crystal, symmetry, case, measured, functional, result
ordered Hf0.75Zr0.25S0.5Se1.5, #156, -, -, r2SCAN+D3(BJ), m_e* 0.65 m_0
Pt-Ni-Au compound Pt5Ni4Au, #123, -, -, PET-OMat-S (machine-learned potential), V/N 14.0 Å³ per atom
Mg5ZnSSe5, #146, -, -, DFT (LDA), hole eff. mass (directional harmonic avg.) 0.494 m_0; G_H 16.06 GPa; isotropic Young's modulus in the Voigt–Reuss–Hill (VRH) scheme 43.94 GPa; c11 79.74 GPa; c12 48.53 GPa
Ru-Co-Ni compound RuCo4Ni, #38, -, -, SevenNet-l3i5 (machine-learned potential), formation energy per atom 0.04 eV atom⁻¹
Ag-Co-Cu-Al compound AgCoCu2Al6, #156, -, -, DFT-r2SCAN, formation energy per atom -0.24 eV atom⁻¹
MnAl (manganese aluminum), #221, -, "MnAl (τ, P4/mmm): ordered moment 1.94 μB (for Mn)", DFT-r2SCAN, electronic density of states near the Fermi level (within about 0.2 eV) 0.513 states/eV per atom; mean magnitude of the group velocity on the Fermi surface 5.590 10⁵ m/s; spin polarization near the Fermi level -38.59 %; max. atomic spin moment m_s 3.327 μB
W-Ru-Co compound W2RuCo5, #38, uniaxial [010] strain of -1.5%, -, DFT (LDA), V/N 11.3 Å³ per atom
ordered Ta0.2Nb0.8P, #166, P = 6 GPa, -, DFT-PBEsol, electronic density of states near the Fermi level (within about 0.2 eV) 0.692 states/eV per atom
HfV2N (hafnium vanadium nitride), #129, -, -, HSE12s+SOC, computed band gap 0.00 eV
Sc2NbB6, P6/mmm, +5.4% shear strain between [11-20] and [1-100], -, PBEsol+DMFT, long-time d-shell moment in the paramagnet (maximum over sites) 0.063 μB; highest instantaneous on-site magnetic moment of the d electrons 1.672 μB; m*/m_band 1.022
Pb3GeSn2, #156, -, -, vdW-DF2, electronic density of states near the Fermi level (within about 0.4 eV) 0.293 states/eV per atom
SrNiCl6, R-3, -, -, DFT-HSE06, bulk modulus 22 GPa